First-principles data

| Compound | Space group | System | Method | Remark | Result |
|---|---|---|---|---|---|
| Co$_{2}$PtAl$_{3}$ | P4/mmm, No. 123 | (110) facet, 7.9 Å film | HISS | doubtful | vacuum work function 4.83 eV |
| Ti3Si | Pm-3n | - | revTPSS | - | density of states N(E) averaged over approximately E$_{F}$ ± 0.4 eV 1.420 states/eV per atom |
| Mg$_{7}$Y$_{3}$Ru | P6$_{3}$/mmc, No. 194 | Ir-on-Ru substitution, 1 in 4 | vdW-DF2 | - | density of states N(E) averaged over approximately E$_{F}$ ± 0.4 eV 0.691 states/eV per atom |
| In$_{2}$GaSb$_{3}$ | P2$_{1}$, No. 4 | neutral In monovacancy (site 2 of 2), 24-atom cell | PBEsol+D3 | - | calculated ε(lowest unoccupied) − ε(highest occupied) 0.000 eV |
| HfVS2Se2 | Cm | sheet, 2 layers | r²SCAN+D3(BJ)-ATM | - | density of states N(E) averaged over approximately E$_{F}$ ± 0.2 eV 0.262 states/eV per atom; degree of spin polarisation around E$_{F}$ 66.25 %; largest on-site spin moment 1.351 μB |
| Y$_{2}$Pt$_{2}$Pd$_{4}$B | I4/mmm, No. 139 | neutral H interstitial, 36-atom cell, from the pure elements | r²SCAN+rVV10 | - | defect formation energy 0.72 eV |
| MnFe2Co2 | P3m1 | Al substituting for Co (site 4 of 4), 6.25% Al | DFT-PBEsol | doubtful: the cells may be in different spin or electronic states, so their differences needn't come from the stated change | net spin magnetisation per cell 13.49 μB; largest on-site spin moment 1.533 μB |
| TiAl6 | C2/m | (100) surface, 4.7 Å film | WC | doubtful: it includes the strain energy of another functional's geometry | surface energy σ 1.11 J/m² |
| GdMnSi | P4/nmm, No. 129 | As-on-Si substitution, 1 in 8 | DFT-PBEsol | - | ΔE$_{sub}$ -0.64 eV |
| HgGaSbTe | R3m | (11-20) surface, 8.9 Å film | DFT-PBEsol | - | VBM depth below vacuum 4.81 eV |
| Co$_{2}$TiSnO$_{6}$ | R3, No. 146 | - | MACE-MPA-0 (machine-learned potential) | - | volume 11.3 Å3/atom |
| TaW2MoN4 | P-6m2 | - | DFT-PBEsol | without LO-TO splitting | highest optical phonon frequency at Γ 621 cm^-1 |
| HfAuIn | P-6m2, No. 187 | Ag-on-Au substitution, 1 in 12 | HISS | doubtful | density of states N(E) averaged over approximately E$_{F}$ ± 0.4 eV 0.349 states/eV per atom |
| Mn$_{4}$As$_{6}$S$_{3}$ | R3m, No. 160 | - | rMS-RPBEl | doubtful: the average over energy may be far from the value at the Fermi level itself, and can even change the other way | density of states N(E) averaged over approximately E$_{F}$ ± 0.4 eV 0.236 states/eV per atom |
| Rb$_{2}$RhF$_{6}$ | P-3m1, No. 164 | - | DFT-PBEsol | - | density of states N(E) averaged over approximately E$_{F}$ ± 0.4 eV 0.569 states/eV per atom; degree of spin polarisation around E$_{F}$ -59.77 %; largest on-site spin moment 0.586 μB |
| La3PdCu3 | Imm2 | neutral Cu-on-La antisite (12-fold site), 35-atom cell, from the pure elements | AM05 | doubtful: it includes the strain energy of another functional's geometry | defect formation energy 3.53 eV |
| TiTaMo$_{4}$ | Cmmm, No. 65 | (100) facet, 8.9 Å film | v2-sregTM | doubtful | density of states N(E) averaged over approximately E$_{F}$ ± 0.2 eV 0.839 states/eV per atom |
| FeCoNi4 | Pmm2 | (110) surface, 8.0 Å film | r²SCAN+rVV10 | doubtful: it includes the strain energy of another functional's geometry | surface energy σ 2.53 J/m² |
| Sb6S2Se4Te3 | P1 | - | r²SCAN0 | - | calculated largest eigenvalue gap in the neighborhood of the Fermi level 1.168 eV; calculated ε(lowest unoccupied) − ε(highest occupied) 1.168 eV |
| NbSi$_{4}$C$_{5}$ | P3m1, No. 156 | neutral Li interstitial, 70-atom cell, from the pure elements | DFT-r2SCAN | - | defect formation energy 0.66 eV |
| Mg$_{7}$In$_{2}$ | P-31m, No. 162 | (11-20) facet, 8.3 Å film | PBEsol+D3(BJ) | doubtful: the cells may differ in a second way, such as a distortion that only some of them made, so their differences needn't come from the stated change | density of states N(E) averaged over approximately E$_{F}$ ± 0.2 eV 0.360 states/eV per atom |
| Sc3Zr3MnAs2 | P31m | neutral Mn-on-As antisite, 27-atom cell, from the pure elements | DFT-r2SCAN | doubtful: it includes the strain energy of another functional's geometry | defect formation energy 2.99 eV |
| InAl$_{5}$PAs$_{5}$ | Cm, No. 8 | - | WC | - | E$_{f}$ -0.44 eV per atom |
| Sc$_{2}$Ni$_{6}$Si | - | (100) film, about 8 Å thick (on the ordered crystal's own axes), with Co for the outermost Ni | DFT-PBEsol | - | vacuum work function 4.16 eV |